Calculated properties

(101) face of alpha-cristobalite (SiO2) bearing 4.9 fluorine atoms per square nanometer, Al atom (bonded to O and 2 C, and to O of the surface) of intact adsorbed AlMe2(OiPr), surface concentration Γ = 0.61 nm⁻² by HSE06 ΔSCF on r2SCAN+rVV10 geometries (remark: not checked against measurements) → relative Al 2p3/2 binding energy (zero at Al bonded to O and 2 C in gas-phase Me2AlOiPr) 0.54 eV
Ru substituting for Si at the (113) twin boundary in C54 TiSi2, one solute atom per 0.72 nm², with a the shortest axis and c the longest by RPBE (remark: not checked against measurements; the fracture surfaces are metastable) → ΔW_sep per solute atom (Rice-Wang), solute at the most stable site of either fracture surface, negative for embrittlement 0.34 eV
added nitrogen atom in amorphous Mo2C, one simulation box, energy maximum along the lowest-barrier percolating route, surrounded by Mo at 1.87, 1.98 and 2.05 Å by r2SCAN meta-GGA (remark: a learned potential made the glass) → AIM charge of N -1.26 e, approximate partial volume of N 10.2 Å^3, max. host atom displacement (C moves most) 1.51 angstrom
aqueous conversion of [Zn(C4H13N3)(H2O)3]²⁺ (octahedral, singlet, ligand bound by 3 amine N) to [Zn(C4H13N3)(H2O)]²⁺ (tetrahedral, singlet, ligand bound by 3 amine N), balanced by liquid water; ligand, in any protonation state: diethylenetriamine by LC-ωPBE-D3(BJ)/SMD//B3LYP-D4 with no outer waters (remark: not checked against measurements) → Gibbs energy change under standard-state conditions at 25 °C -7.4 kJ/mol
cubic gallium(III) phosphide, nitrogen–vacancy complex (N_P–V_P), charge 0, spin 1/2, about C1 symmetry, nucleus: Ga with 1 N at 2.06 Å and 2 P at 2.44 to 2.45 Å, with the most spin by DD-PBE0 on HSE06 geometries (remark: this charge is never the stable one; the isotropic part lacks core polarization) → gallium-69 contact hyperfine constant 2188 MHz, dipolar hyperfine coupling T(⁶⁹Ga) (A∥ = A_iso + 2T) 62.3 MHz
InP (indium(III) phosphide) in F-43m, No. 216, S_P substitutional defect at a 30° Shockley partial with P core, Burgers vector 1/6⟨112⟩, line along ⟨110⟩, glide plane (111), core structure: glide set, with its core atoms paired along the line, one defect per 16.7 Å of line by r2SCAN meta-GGA (remark: this method missed its lab check in Si; includes the potential of a charged line, which depends on the cell) → binding energy to the dislocation (positive = attractive) at a Fermi level 0.49 eV above the VBM 0.11 eV, binding energy to the dislocation (positive = attractive) at a Fermi level 0.99 eV above the VBM 1.11 eV
gaseous CrO2(OiPr)2, name: diisopropoxodioxochromium by binary-encounter-Bethe (BEB) theory on G0W0 levels//ωB97X-D3(BJ) (remark: not checked against measurements) → ionization rate constant Kiz for Maxwellian electrons at Te = 2 eV 3.3e-16 m³/s, ionization rate constant Kiz for Maxwellian electrons at Te = 3 eV 3.4e-15 m³/s, ionization rate constant Kiz for Maxwellian electrons at Te = 5 eV 2.7e-14 m³/s, ionization rate constant Kiz for Maxwellian electrons at Te = 10 eV 1.6e-13 m³/s
β-Si3N4(0001) with 6.0 NH2 and 6.0 NH per nm², band of the symmetric N-H stretch of hydrogen-bonded NH2 bonded to Hf and Si (one mode per cell) at the reacting site after the step N-HfCl3* + N2H4 → N-HfCl2(NHNH2)* + HCl (earlier: HfCl4 binds at N-H and loses Cl as HCl), 1.5 nm² cell by r2SCAN+rVV10 (remark: such values missed their lab check in r2SCAN+rVV10; the product may have lower forms) → harm. freq. 3344 cm⁻¹, harmonic frequency ω of the deuterated analog (D for H) 2425 cm⁻¹